B2GP-PLYP-D3(BJ)//ωB97X-D3(BJ) gives the gas-phase dissociative electron attachment e⁻ + SiMe3(OPh) → SiMe2(OPh)⁻ + CH3 (remark: not checked against measurements) a thermochemical threshold at 0 K of 2.63 eV. r2SCAN-D4//ωB97X-D3(BJ) predicts that the gas-phase dissociative electron attachment e⁻ + TaCl2(NMe2) → TaCl2⁻ + NMe2 (remark: not checked against measurements; a ground state's spin is unsure) has a thermochemical threshold at 0 K of 2.71 eV.